First-principles data

LAK run on BaSrCa2Zr2Ti2O12 [R3m] finished: electron effective mass m* = 1.13 m_0
PET-OMAD-S (machine-learned potential) run on HfZr2 [P6/mmm] finished: enthalpy of formation = -0.02 eV per atom
LDA run on TiNi4Al5 [P4/mmm] (remark: doubtful: it includes the strain energy of another functional's geometry) finished: enthalpy of formation = -0.65 eV per atom
PBEsol run on CaCo4In6 [I-42m] finished: density of states N(E) averaged over approximately E_F ± 0.4 eV = 0.965 states/eV per atom, spin polarisation of the electronic states near the Fermi level = -38.62 %, isotropic shear modulus μ (Hill approximation) = 37.60 GPa, isotropic Young's modulus in the Voigt–Reuss–Hill (VRH) scheme = 98.94 GPa, C11 = 137.4 GPa, C12 = 51.42 GPa
mBEEF run on Fe5Si [P4/mmm], (101)-oriented surface, t_film = 10.6 Å finished: vacuum work function = 3.96 eV
WC run on SnTiZr, (001)-cut slab, ≈8-Å-thick layer with the outermost Sn substituted by Si, indices in the ordered crystal's lattice basis finished: vacuum work function = 3.13 eV
r²SCAN run on N6ScZr5 [C2/m], hafnium on the zirconium site (site 3 of 3), substituted fraction x = 1/15 finished: density of states N(E) averaged over approximately E_F ± 0.4 eV = 0.295 states/eV per atom
HSE06 run on rhombohedral LaAlO3 [R-3c], Lu substituting for La, 1 in 8 finished: cell parameter a = 5.346 angstrom, lattice constant c = 13.03 angstrom, mean dopant–neighbour distance over the 12 closest atoms = 2.641 angstrom, relative change in volume per atom = -0.727 %
r²SCAN run on BiMg2O4 [I41/amd], neutral interstitial carbon atom, supercell size: 28 atoms, reference: pure elements (remark: doubtful) finished: formation enthalpy = 0.12 eV
r2SCAN+SOC run on Nb5Ta6 [C2/m], neutral niobium vacancy defect (next to 3 Nb and 5 Ta), 33-atom host supercell finished: density of states N(E) averaged over approximately E_F ± 0.4 eV = 1.264 states/eV per atom
r²SCAN run on Sr4HfTiO8 [Cmmm] (remark: doubtful) finished: electron effective mass m* = 0.71 m_0
RS-DDH run on dolomite-type B2MnO6Sn finished: calculated largest energy gap near the Fermi level = 4.728 eV, calculated HOMO-LUMO gap = 4.728 eV, maximum atom-resolved spin moment = 4.625 μ_B
r²SCAN run on Cd6NiPtAu4 [I4/mmm] finished: calculated VBM–CBM gap = 0.00 eV
r²SCAN run on Al4Mo2Sc [I4/mmm], (101)-oriented surface, t_film = 4.1 Å finished: density of states N(E) averaged over approximately E_F ± 0.2 eV = 0.687 states/eV per atom
r2SCAN+D3(BJ) run on La2MoSTe4 [Pm] finished: calculated VBM–CBM gap = 0.00 eV
r²SCAN run on AuGaSc [P31m], lithium on the gold site (next to 6 Ga and 3 Sc), substituted fraction x = 1/9 finished: substitutional energy = 1.00 eV